{"formula": "Rb₂BaHfO₄", "sg": "P2/c, No. 13", "xc": "r2SCAN+rVV10", "rigidity modulus [GPa]": 37, "Young's modulus of elasticity [GPa]": 95}
{"formula": "Ba2Ru3O10", "sg": "C2/m", "xc": "r2SCAN", "rigidity modulus [GPa]": 54, "Young's modulus of elasticity [GPa]": 139}
{"formula": "DyMgB₅O₁₀", "sg": "P2₁/c, No. 14", "xc": "r2SCAN", "B_0 [GPa]": 161}
{"formula": "Ra₂Nb₂O₇", "sg": "Cmc2₁, No. 36", "xc": "HSE06", "calculated minimum direct energy gap [eV]": 4.82}
{"formula": "ZrTiSn₂O₆", "sg": "R3, No. 146", "xc": "DD-r2SCANH with spin-orbit coupling", "DD-r²SCANH direct–fundamental gap difference E_g,dir − E_g [eV]": 0.44}
{"formula": "Y₂Bi₄S₉", "sg": "C2/m, No. 12", "case": "neutral v(S), S-rich", "xc": "HSE06+D3", "E_f [eV]": 2.5}
{"formula": "A15 Ta₃Sn", "xc": "PBEsol", "density [g/cm^3]": 15.10, "ΔE vs. competing phases [meV atom⁻¹]": 2, "N(E_F) [per eV per atom]": 1.36}
{"formula": "La₄Cu₂Te₃", "sg": "Cmc2₁, No. 36", "case": "(113) facet", "xc": "r2SCAN", "surface energy γ [J m-2]": 0.8}
{"formula": "BaTh₂W₆Si₆C₃", "sg": "Cmmm, No. 65", "xc": "r2SCAN", "atomic volume [Å3/atom]": 16}
{"formula": "LaBiAl₂O₆", "sg": "R3, No. 146", "xc": "r2SCAN", "B_0 [GPa]": 175}
{"formula": "ZrTaSi₄", "sg": "F222, No. 22", "xc": "r2SCAN", "E_form [eV atom⁻¹]": -0.5}
{"formula": "CsB2C4N", "sg": "Amm2", "case": "(100) surface", "xc": "r2SCAN+rVV10", "surface energy γ [J m-2]": 0.4}